compound	space group	method	remark	result	observed
I4/mmm SrO2(001) on P-4m2 InGaP2(001) [zincblende (100)]	-	r2SCAN+rVV10	-	work per unit area to separate the interface into two free surfaces 0.460 J m-2; shortest film–substrate distance 2.18 Å; interface dipole potential -1.23 eV	-
Pm-3m ScPd3(111) on Fm-3m Cu(111), coincidence cell 4	-	r2SCAN+rVV10	-	work per unit area to separate the interface into two free surfaces 3.30 J m-2; shortest film–substrate distance 2.43 Å; work function difference (ScPd3 minus Cu) -0.489 eV	-
Pm-3m SrTiO3(100) on I4/mmm PbF4(001)	-	r2SCAN+rVV10	-	shortest film–substrate distance 2.39 Å	-
Zn0.6875Cd0.3125Se/Zn0.8125Cd0.0625Mg0.125Se heterojunction (substrate: Zn0.75Cd0.25Se(001))	-	HSE06 + spin-orbit coupling	-	conduction band lineup (Zn0.8125Cd0.0625Mg0.125Se measured from Zn0.6875Cd0.3125Se) 0.265 eV; valence band lineup (Zn0.6875Cd0.3125Se measured from Zn0.8125Cd0.0625Mg0.125Se) 0.106 eV; calculated band gap Eg of Zn0.6875Cd0.3125Se 1.91 eV; calculated band gap Eg of Zn0.8125Cd0.0625Mg0.125Se 2.28 eV	-
Fm-3m Au(110) on P4mm PbTiO3(100)	-	r2SCAN+rVV10	-	shortest film–substrate distance 2.32 Å; interface dipole potential 1.53 eV	-
I-42d AgGaTe2(101) on P-4m2 AlInP2(100) [zincblende (110)]	-	r2SCAN+rVV10	-	work per unit area to separate the interface into two free surfaces 0.662 J m-2; shortest film–substrate distance 2.36 Å; interface dipole potential 0.0863 eV	-
film of Fd-3m LaMg2(110) on F-43m BeS(110)	-	r2SCAN+rVV10 with HSE06 band edges	this method failed a lab check: a barrier's change between two metals on one substrate	Ec − EF at the interface 1.21 eV; EF − Ev at the interface 2.86 eV	-
Fm-3m NdS(100) on I-42m Cu2CdSnTe4(001)	-	r2SCAN+rVV10	-	shortest film–substrate distance 2.45 Å; interface dipole potential -2.60 eV	-
Cmcm VB(010) on Fm-3m CaF2(110), fit 3	-	r2SCAN+rVV10	this method failed a lab check: work of separation	work per unit area to separate the interface into two free surfaces 1.09 J m-2	-
In0.25Ga0.75As/In0.5Al0.5As0.375P0.625 heterojunction (substrate: In0.25Al0.75As(001))	-	HSE06 + spin-orbit coupling	-	valence band lineup (In0.25Ga0.75As measured from In0.5Al0.5As0.375P0.625) 0.518 eV; calculated band gap Eg of In0.25Ga0.75As 0.860 eV	-
orthorhombic CaNiY	Cmcm, #63	r²SCAN	-	formation energy -0.22 eV/atom	-
Fm-3m Au(100) on I4/mcm RbN3(112)	-	r2SCAN+rVV10	-	shortest film–substrate distance 2.35 Å; interface dipole potential 1.64 eV	-
Fd-3m Si(111) on Pnma BaBr2(101)	-	r2SCAN+rVV10	-	shortest film–substrate distance 2.39 Å	-
R-3c Al2O3(01-12) on Pca21 ZrO2(110)	-	r2SCAN+rVV10	-	work per unit area to separate the interface into two free surfaces 1.98 J m-2; shortest film–substrate distance 1.81 Å; interface dipole potential 0.845 eV	-
R-3m B6As(10-11)/P-43m Cu3TaS4(110) heterojunction	-	r2SCAN+rVV10 with HSE06 band edges	-	valence band lineup (B6As measured from Cu3TaS4) -0.459 eV; conduction band lineup (B6As measured from Cu3TaS4) 0.0855 eV	-
Zn0.25Mg0.75S0.4375Te0.5625/ZnSe0.1875Te0.8125 on ZnTe(001)	-	HSE06 + spin-orbit coupling	-	conduction band lineup (ZnSe0.1875Te0.8125 measured from Zn0.25Mg0.75S0.4375Te0.5625) -0.0324 eV; valence band lineup (Zn0.25Mg0.75S0.4375Te0.5625 measured from ZnSe0.1875Te0.8125) -0.728 eV; calculated band gap Eg of Zn0.25Mg0.75S0.4375Te0.5625 2.54 eV; calculated band gap Eg of ZnSe0.1875Te0.8125 1.78 eV	-
P-3m1 ZrTe2(0001) on I4/mmm Sr4As2O(001)	-	r2SCAN+rVV10	this method failed a lab check: work of separation	work per unit area to separate the interface into two free surfaces 0.611 J m-2	-
Ni(111) on HfO2(100) (polar orthorhombic hafnia structure)	-	r2SCAN+rVV10 with HSE06 band edges	-	Ec − EF at the interface 2.15 eV	Ni on HfO2: Schottky barrier for electrons = 3.4 eV (ALD film on (100) Si, internal photoemission)
P-3m1 CaMg2N2(0001)/I41/amd YPO4(100) heterojunction	-	r2SCAN+rVV10 with HSE06 band edges	-	valence band lineup (CaMg2N2 measured from YPO4) 3.44 eV; conduction band lineup (CaMg2N2 measured from YPO4) -1.13 eV	-
R-3c AlF3(10-14) on Fm-3m Tl2PtCl6(110)	-	r2SCAN+rVV10	-	work per unit area to separate the interface into two free surfaces 0.527 J m-2; shortest film–substrate distance 2.44 Å; interface dipole potential 1.71 eV	-
C2/c MgGeO3(11-1)/P-6m2 GaSe(0001) heterojunction	-	r2SCAN+rVV10 with HSE06 band edges	-	valence band lineup (MgGeO3 measured from GaSe) -2.67 eV; conduction band lineup (MgGeO3 measured from GaSe) 0.139 eV	-
Fm-3m Li2S(110) on Pm-3m BaSnO3(110)	-	r2SCAN+rVV10	-	work per unit area to separate the interface into two free surfaces 1.28 J m-2; shortest film–substrate distance 1.95 Å; interface dipole potential 0.741 eV	-
Fd-3m Si(110) on F-43m GaAs(100), coincidence cell 2	-	r2SCAN+rVV10	-	shortest film–substrate distance 2.34 Å	-
Fd-3m Ag2MoO4(110)/F-43m BP(110) heterojunction	-	r2SCAN+rVV10 with HSE06 band edges	-	valence band lineup (Ag2MoO4 measured from BP) -0.508 eV; conduction band lineup (Ag2MoO4 measured from BP) 1.04 eV	-